Calculated properties

Cl substituting for Si at the coincidence interface of Si-terminated CoSi2(111) with Ta-terminated WC-type TaN(0001) (one solute atom per 0.86 nm², matched at 7:12 surface cells, rotated by 10.9°, TaN strained by -2.2% and -2.2%) was studied in RPBE (remark: not checked against measurements; an idealized interface, with no sites tried inside the TaN), where its energy change on moving the solute from a substitutional site in bulk CoSi2 to the most stable segregation site equals -0.83 eV.